Simulation summary

* ZrZn2Al5 (space group #139): DFT (r2SCAN) electrons per atom (filled shells, Zr 4d) 3.6, band centre from the Fermi level (filled shells, Zr 4d) -2.42 eV, electrons per atom (filled shells, Zn 3d) 9.9, band centre from the Fermi level (filled shells, Zn 3d) -8.03 eV, electrons per atom (filled shells, Al 3p) 2.3, band centre from the Fermi level (filled shells, Al 3p) -4.04 eV
* Pd5AgP2 (space group Immm): DFT (r2SCAN) plasma frequency 4.00 eV, rms Fermi velocity 4.94 ×10⁵ m/s, resistivity times mean free path 16.6 ×10⁻¹⁶ Ω m², lowest plasma frequency 3.83 eV, highest plasma frequency 4.10 eV, resistivity times mean free path along best axis 15.5 ×10⁻¹⁶ Ω m²
* Ag2PtF6 (space group #136): hybrid DFT (HSE06) theoretical band gap 3.32 eV
* Li3Tl2Br5 (space group #12): r2SCAN+rVV10 shifted to the HSE06 gap onset of direct absorption at 1 per μm 4.29 eV, theoretical onset above band gap 0.40 eV, onset of direct absorption at 10 per μm 4.69 eV, direct absorption at 589 nm 0.00 per μm, efficiency of an ideal solar cell 0.5 μm thick by direct absorption 0.0 %
* CsCuTe3 (space group #15): r2SCAN+rVV10 energy above hull 60 meV/atom, cohesive energy 2.93 eV/atom, density 5.50 g/cm³, formation energy with spin-orbit coupling -0.448 eV/atom
* NaZr2V3O12 (space group #167): DFT (r2SCAN) electron density of states mass 8.6 m_e, effective density of conduction states at 300 K 6.4e+20 per cm³, distance to the next conduction band 0.00 eV, hole mass 2.4 m_e, hole density of states mass 2.7 m_e, effective density of valence states at 300 K 1.1e+20 per cm³
* K2Fe2Cl7 (space group #12): r2SCAN+U+rVV10 largest spin moment within a sphere 3.72 μB
* Sc3IrPd2Al3 (space group #189): DFT (r2SCAN) resistivity times mean free path along worst axis 30.5 ×10⁻¹⁶ Ω m²